VCuB [Pnma] (no spin) was studied in r2SCAN, where its ΔHf equals -0.25 eV per atom.
Within HSE06, Cr2O3F [No. 38] is found to have a total magnetic moment per atom of 0.83 μB/atom.
Fe2WO6 [No. 60] was studied in r2SCAN, where its maximum local moment m_max equals 3.81 μB, its magnetization equals 0.00 T and its energy of the lowest non-ferromagnetic order relative to the ferromagnetic state equals -157 meV per magnetic atom.
Within r2SCAN, η-Ta2N3 [No. 62] is found to have a ΔHf of -1.24 eV per atom.
CaPd4Ti2O13 [No. 2] was studied in r2SCAN, where its ΔHf equals -1.46 eV per atom.
Within HSE06, Hf4O5S3 [No. 146] is found to have a calculated Eg of 4.23 eV.
AgAu [No. 51] was studied in r2SCAN, where its mass density equals 14.53 g/cm³, its energy above the lowest-energy combination of other phases equals 7 meV per atom, its cohesive energy Ec equals 3.22 eV per atom and its electronic DOS g(EF) equals 0.25 per eV per atom.
LiCr2F6 [No. 102] was studied in r2SCAN, where its maximum local moment m_max equals 3.04 μB, its magnetization equals 0.81 T and its energy of the lowest non-ferromagnetic order relative to the ferromagnetic state equals 5 meV per magnetic atom.
NiCrO(PO4) [No. 62] was studied in r2SCAN, where its calculated minimum direct band gap equals 1.92 eV.
CsHgClF2 [I4/mcm] was studied in r2SCAN, where its total magnetic moment per atom equals 0.00 μB/atom.
Within HSE06, CsCuI3 [No. 139] is found to have a calculated minimum direct band gap of 0.75 eV.
Cs2AgCoI6 [No. 225] (ISPIN = 1) was studied in r2SCAN, where its elastic shear modulus equals 10 GPa and its Young's modulus equals 27 GPa.
Within PBE force theorem, Monte Carlo, LiFe6Ge6 [No. 191] (transition: Néel) is found to have a Néel temperature T_N from force-theorem exchange parameters of 672 K.
Within r2SCAN, BaSrB2O5 [P-1] is found to have a ΔHf of -2.98 eV per atom.
Gd3ZrSbAs3 [Pm-3m] was studied in r2SCAN, where its elastic shear modulus equals 54 GPa and its Young's modulus equals 132 GPa.
Within HSE06, K2RuTaO6 [No. 123] is found to have a ΔHf of -1.94 eV per atom.